* amorphous Si3N4 with 4.3 NH2 and 4.3 NH per nm², reaction [C2H3O2]* + HfCp(NMe2)3 → NMe2* + [C2H3O2]Hf(C5H5)(NMe2)2 (HfCp(NMe2)3 = (cyclopentadienyl)tris(dimethylamido)hafnium) at a full inhibitor layer of acetic acid (bound by AcOH + NH2* → C2H3O2* + NH3; 4.3 per nm²), 1.16 nm² cell: r²SCAN+rVV10 (remark: one patch of a glass that a learned potential made; the slab has a lower form) Bader charge of the reacting Si atom at the transition state 3.12 e, Bader charge of the reacting O atom at the transition state -1.32 e, Bader charge of the reacting Hf atom at the transition state 2.39 e, Bader charge of the reacting N atom at the transition state -1.39 e
* Cu (111), bare, reaction Hf(NMe2)4 → Hf(NMe2)3* + NMe2* (Hf(NMe2)4 = tetrakis(dimethylamido)hafnium) at a full inhibitor layer of pyridine (bound by pyridine → C5H4N* + ½ H2; 4.7 per nm²), 1.48 nm² supercell, gas pressure 10 Pa: transition-state theory on optB88-vdW//r²SCAN+rVV10 (remark: not checked against measurements; from a constrained structure, not a true saddle; the final products' energy is unknown; the inhibitors move aside, over an unknown barrier; with estimated vibrations) log10 of the net rate per site in s⁻¹, ignoring competing reactions (150 °C) -47.8, log10 of the net rate per site in s⁻¹, ignoring competing reactions (250 °C) -39.7, log10 of the net rate per site in s⁻¹, ignoring competing reactions (350 °C) -34.2